First-principles data

At the r²SCAN+rVV10 level, 6-layer WS₂ stacked AbA BcB AbA CaC BcB CaC from bottom to top (stacking written from the bottom layer up, anion sites capitalized) (remark: not checked against measurements) shows a fraction of the CBM state localized on layer 5 from the bottom of 41 % and a fraction of the CBM state localized on layer 6 from the bottom of 13 %.